amorphous ZnSnO3, reaction Zn-O + H2 → Zn-H + H-O of one molecule with one Zn-O bond, at one 2.07 Å bond picked for a low transition state, with the attacked Zn bonded to 4 O, and the leaving O to 3 Zn and 1 Sn at angles of 97°, 111° and 125° to the bond
functional: transition-state theory on r2SCAN+rVV10
remark: not checked against measurements; a learned potential made the glass; other bonds change too; the search is unsure in glasses with a metal; reducing the cations instead may be far more favourable; includes a lasting rearrangement of the glass; no tunnelling or back reaction
reaction rate per bond at 400 °C in equilibrium with a gas reservoir at 1 bar (log10 of the value in s⁻¹): 0.3
reaction rate per bond at 900 °C in equilibrium with a gas reservoir at 1 bar (log10 of the value in s⁻¹): 2.9

Co at the Σ7 (321)[-111] symmetric tilt grain boundary in fcc Cu, substituting for Cu, 4.18 solute atoms per nm²
functional: DFT (PBEsol)
remark: the solute's site lies off the boundary plane
moment on the Co solute atom: 1.25 μB

P-4m2 InAlP2 with 6.8×10²⁰ Zn atoms/cm³ occupying 6.25% of the Al positions, ordered-alloy model without spin-orbit coupling, periodic arrangement of neutral dopant atoms, undoped bulk r2SCAN cell dimensions
functional: LAK on r2SCAN geometries
remark: the same calculation in HSE06 missed its lab check
hole conductivity effective mass: 0.731 mₑ
plasma energy E_p without background dielectric screening: 1.13 eV

GaAs, pair made of substitutional B on the Ga site and a missing As atom (B_{Ga}–v_{As}), charge +1, Cs symmetry, local vibrational mode: the 3rd highest of 3
functional: PBEsol at r2SCAN's lattice
ω_harm (64-site cell, 1 k-point): 342 1/cm

reaction CCHCH2CHCCHCHC* + O* → CCHCHCHCCHCHC* + OH* on the Pt(111) surface
functional: harmonic transition-state theory on r2SCAN+rVV10//rev-vdW-DF2
remark: the same calculation in rev-vdW-DF2 missed its lab check on barriers
log10(k_f/s⁻¹) at 200 °C, per site at unit coverages: -4.8
log10(k_f/s⁻¹) at 300 °C, per site at unit coverages: -1.6
log10(k_f/s⁻¹) at 400 °C, per site at unit coverages: 0.7
300 °C reverse rate constant per site at unit coverages, log10(k/s⁻¹): -0.3

Si–Si bond rupture in aqueous medium with OH⁻ as the etching species (silicon represented by the cluster Si(OH)3–SiH(SiH3)2), explicit solvation by 3 further H2O, 1 mol dm⁻³ etchant, by an associative mechanism
functional: PBE0-D3(BJ)/SMD//B3LYP-D4
remark: this method missed its lab check; in ωB97M-V/SMD it lies below a neighboring minimum, so is no barrier from that side
ΔG(TS2, Si–Si cleavage) vs. separated reactants at 25 °C: 13.1 kJ mol⁻¹

clean In0.5Ga0.5As(110) surface, etch step CH3F(g) → CH3 (on 1 As) + F (on 1 Ga) (CH3F breaking its C-F bond), 1.46 nm² slab model
functional: HSE06-D3(BJ)//r2SCAN+rVV10
remark: not checked against measurements; the alloy is an ordered stand-in
energy barrier from the adsorbed reactants to the transition state: 0.82 eV
transition state energy E_TS referenced to the free reactants: 0.40 eV
activation energy of the reverse reaction: 1.87 eV

O-site C with added H close to the a-Al2O3/a-InGaZn4O7 interface, 6.6 Å from interface 1 on the amorphous InGaZn4O7 side
functional: HSE06 hybrid DFT
remark: one site in one model; a nearby site is lower; a lower state of another sort isn't counted; includes a wider rearrangement of the stack; an unsure charge correction; the passivant doesn't stay bonded at the defect; its depth differs with its charge; not checked against measurements
energy of reaction for passivation, atoms referenced to H2 molecules, Fermi energy at midgap of a-InGaZn4O7 (negative = exothermic): -1.46 eV

an N dangling bond (backed by three Ga) with Se in place of the N near the interface of Si3N4 on the polar faces of GaN, 1.1 Å into the GaN from interface 2, the N face, (000-1), of GaN against Si3N4
functional: HISS
remark: one site in one model; not checked against measurements
passivation reaction energy (negative if exothermic) exchanging atoms with trigonal Se and N2 molecules (Fermi level at mid-gap of GaN): -1.36 eV

the second transition state in the aqueous cleavage of the Al-P bond of AlCl2(H2O)-PH2 (a cluster model of AlP) by HF, 3 further explicit waters, etchant at 1 mol/L, a path on which the metal first binds the new group; at this point: Al-F forms and H transfer
functional: B3LYP-D4/C-PCM
internuclear distance of the scissile Al–P bond to the leaving group: 2.525 Å
imaginary-mode frequency ν_i (magnitude): 160 1/cm
incipient Al–F bond length: 2.663 Å
attack angle relative to the bond to the leaving group: 82 deg

the gas-phase dissociative electron attachment e⁻ + SiMe3(NHtBu) → SiMe2(NHtBu) + CH3⁻
functional: CCSD(T)//ωB97X-D3(BJ)
remark: not checked against measurements
thermochemical threshold at 0 K: 3.83 eV

defect complex of an oxygen vacancy and an added hydrogen atom near the a-ZrO2/a-Al2O3 heterointerface, 0.6 Å from interface 1 on the amorphous ZrO2 side
functional: HSE06 hybrid DFT
remark: one site in one model; this method missed its lab check
isotropic Zr-91 hyperfine coupling constant of the atom with the largest spin density, charge state 0: -16.1 MHz

Zr(NEtMe)4 adsorbed on bare hexagonal La2O3(0001), intact molecule, surface coverage 0.83 nm^-2
functional: rev-vdW-DF2//r2SCAN+rVV10
remark: not checked against measurements
adsorption energy, negative when adsorption is favourable: -2.18 eV

Al7InN8 (No. 8), Pd interstitial defect (Pd_{i}), ordered alloy
functional: G0W0 from r2SCAN + r2SCAN relaxation energies
remark: a lower state may be missing; less sure for a partly filled d or f shell; the host's gap may be too narrow; not converged with the cell's size; not checked against measurements
(1+/0) defect level above the top of the valence band: 1.69 eV

diamond (C), W substitutional (W_{C}), charge -1, spin 1/2, about D2d symmetry, nucleus: C with 4 C at 1.54 to 1.56 Å, 2.96 Å from the atom with the most spin, mean of 4 alike
functional: r2SCAN on HSE06 geometries
remark: in a test radical the isotropic part was over 25% off the all-electron value
¹³C Fermi contact term a: 3.19 MHz
dipolar part of the ¹³C hyperfine interaction, (A∥ − A_iso)/2: 0.73 MHz

AlOF in amorphous form, ligand transfer F* + AlCl3 → Cl* + AlFCl2, which hands Cl to a top Al atom (originally bonded to 4 F and 2 O), A = 1.39 nm² per surface cell
functional: HSE06-D3(BJ)//r2SCAN+rVV10
remark: r2SCAN+rVV10 missed its lab check on barriers; a higher saddle may lie on the way; one site of one small amorphous model; the saddle covers only part of the step; the saddle may be that of another motion; the starting site has a lower form
intrinsic activation energy (relative to the adsorbed reactant): 1.11 eV
apparent activation barrier relative to the separated reactants: -0.69 eV
reverse barrier from the adsorbed products: 0.96 eV

insertion reaction Ti(CH3)Cl3 + SiF2 → Ti(SiClF2)(CH3)Cl2 in the gas phase
functional: PW6B95-D3(BJ)//ωB97X-D3(BJ)
remark: the same calculation in ωB97M-V missed its lab check on activation energies
activation enthalpy ΔH‡ at 298 K for the singlet pathway from isolated reactants: -8.2 kJ mol⁻¹

rutile GeO2, Sb interstitial migration, path: the lowest for long-range travel, charge +3
functional: HSE06 hybrid DFT
remark: not checked against measurements
migration energy: 2.86 eV

Ru diffusion along the Rh Σ5(001) twist GB (fcc)
functional: RPBE
remark: the same calculation in r2SCAN missed its lab check; may depend on the cell's width
[310] diffusion activation energy, migration plus any defect formation: 2.04 eV

H/InN(000-1), reaction GaCl(g) → GaCl* (adsorption of a growth species), 0.75 ML H coverage, 1.30 nm² surface cell
functional: HSE06-D3(BJ)//r2SCAN+rVV10
remark: not checked against measurements
E_ad (< 0 for a bound adsorbate): -1.89 eV

(Be, Hf)-codoped GaN in the rocksalt structure (12.5% and 12.5% of cation sites, respectively), zero stress, one Ga36Be6Hf6N48 special quasirandom structure (SQS)
functional: r2SCAN+rVV10
cell volume normalised by the number of cation sites: 19.36 Å3

zircon (ZrSiO4), substitutional P on the Si site (P_{Si}), μ_tot(q = -2) = 1 μB, μ_tot(q = -3) = 0 μB, q = -2 in a metastable atomic configuration
functional: r2SCAN + one-dimensional multiphonon theory with HSE06 coupling
remark: it has rearranged away from the named sites; one charge is never the lowest (negative U); the repulsion is overstated; such values missed their lab check badly, and real capture can be far faster
electron-capture cross section of the -2 charge state at 300 K, direct multiphonon process: 1.2e-22 cm²

amorphous Ga-Zn oxide (Ga:Zn = 2:1), O atom (neighbours Ga at 1.85 Å (which has 4 O), Ga at 1.86 Å (4 O), Ga at 1.98 Å (4 O)), defect-free, quenched sample 7
functional: r2SCAN meta-GGA
remark: not checked against measurements; a learned potential made the glass
O 1s binding energy shift in the initial-state approximation, relative to the O mean in the pristine film: 0.58 eV

amorphous In-Ga-Zn oxide (In:Ga:Zn = 3:1:2), O atom (of a hydroxyl; neighbours Zn at 1.95 Å (which has 4 O), In at 2.26 Å (5 O), In at 2.47 Å (7 O); H at 0.972 Å; 0.97 Å from the defect) at interstitial H (charge -1; as a hydroxyl; nearest metals Zn at 2.6 Å, In at 2.8 Å, Ga at 2.8 Å, In at 2.8 Å and Zn at 2.9 Å)
functional: HSE06 ΔSCF on r2SCAN geometries
remark: a learned potential made the glass; it may ionize in a larger cell; metals trap two of the electrons, and in HSE06 such forms are almost never as stable as charge +1; without the cell's charged background, about 0.2 eV higher per unit of positive charge
E_B(O 1s) − ⟨E_B(O 1s, defect-free film)⟩: 0.49 eV

CH3OH(ads) → CH3O(ads) + H(ads) on Ru(0001) at a PF3 precoverage of 2.9 nm⁻², lateral cell area: 1.02 nm²
functional: rev-vdW-DF2
d(O–H) at the transition state for the bond being cleaved: 1.44 Å
ν‡ (magnitude of the imaginary frequency, fixed slab): 1135 1/cm
net Bader charge of the adsorbate at the transition state: -0.33 e
ΔZPE‡ (forward): -0.24 eV

Ge, pair made of a P substitutional and a lattice vacancy (P_{Ge}–v_{Ge}), at the measured lattice, charge -2, spin 1/2, about Cs symmetry, nucleus: Ge with 4 Ge at 2.45 to 2.49 Å, 4.33 Å from the atom with the most spin, mean of 2 alike
functional: HSE06 hybrid DFT
remark: probably depends on the cell's size; sensitive to the k-mesh; the isotropic part lacks core polarization
germanium-73 hyperfine tensor eigenvalue closest to zero: -7.55 MHz
germanium-73 hyperfine tensor eigenvalue with the middle absolute value: -7.87 MHz
largest-magnitude principal value of the ⁷³Ge hyperfine tensor: -14.3 MHz

reaction Mo(PhEt)2* → Mo(PhEt)* + PhEt* on Mo(321) precovered with 0.6 PhEt per nm², 1.67 nm² cell, PhEt: ethylbenzene
functional: harmonic transition-state theory on r2SCAN+rVV10//rev-vdW-DF2
remark: the same calculation in rev-vdW-DF2 missed its lab check on clean surfaces' barriers; an adsorbate's ring lies on the surface, and has nearly left its metal; may be too fast, as any rise to the separated fragments isn't counted
log10 of the forward rate coefficient in s⁻¹ at 200 °C: 8.0
log10 of the forward rate coefficient in s⁻¹ at 300 °C: 8.9
log10 of the forward rate coefficient in s⁻¹ at 400 °C: 9.6

interstitial O near the interface of amorphous Al2O3 on β-Ga2O3(-201), 0.7 Å into the β-Ga2O3 from interface 1, bonded to 1 Al + 1 Ga + 1 O at charge +1, bonded to 3 Al at charge -2
functional: HSE06 hybrid DFT
remark: one site in one model; the defect moves or rebonds away from this site; its depth differs with its charge; this method missed its lab check
isotropic O-17 hyperfine coupling constant of the atom with the largest spin density, charge state -1: -50.8 MHz

cubic BAs, Co interstitial migration, path: the lowest for long-range travel, charge +1
functional: HSE06 hybrid DFT
remark: not checked against measurements
lowest principal value of the elastic dipole difference, saddle point minus orientation-averaged ground state (positive = expansive): -2.2 eV
middle principal value of the elastic dipole difference between the transition state and the orientational average of the ground state, positive for expansion: 3.8 eV
largest principal value of the saddle-point elastic dipole tensor relative to the orientationally averaged ground-state dipole tensor (positive for lattice expansion): 8.8 eV

SiO2 on pseudomorphic Si0.75Ge0.25(110) with the in-plane lattice constant of Si, Si dangling bond (backed by three Si, a centre of the Pb family) near the interface, 0.7 Å into the Si0.75Ge0.25 from interface 2, total charge 0, reaction: Si• + HF → Si-F + H
functional: HSE06 + transition-state theory with a kT/h prefactor
remark: one path at one site in one model; the released atom ends up bonded, not free; not checked against measurements
common logarithm of the forward rate coefficient in s⁻¹, with zero-point correction, at 125 °C: 2.8
common logarithm of the forward rate coefficient in s⁻¹, with zero-point correction, at 400 °C: 7.1
log10(k_reverse [s⁻¹]) at 125 °C, incl. ZPE: -1.1
log10(k_reverse [s⁻¹]) at 400 °C, incl. ZPE: 4.8

amorphous In-Ga oxide (In:Ga = 1:2), Ga atom (bonded to 4 O; 3.84 Å from the defect) at an O vacancy holding two H (charge +2; as one H on metal and a hydroxyl; the missing O was bonded to 2 Ga; nearest metals Ga at 1.8 Å, Ga at 2.0 Å, Ga at 2.7 Å, In at 3.3 Å and In at 3.5 Å)
functional: HSE06 on r2SCAN geometries
remark: such values missed their lab check; a learned potential made the glass
⁷¹Ga quadrupolar coupling constant C_Q: 20.7 MHz

B2H6 adsorbed on fluorinated bixbyite Y2O3(111) with 3.1 bridging F per nm², intact molecule, surface coverage 0.52 nm^-2
functional: r2SCAN+rVV10
remark: not checked against measurements; at best metastable, as a reacted form is lower in r2SCAN+rVV10
adsorption energy, negative when adsorption is favourable: -0.52 eV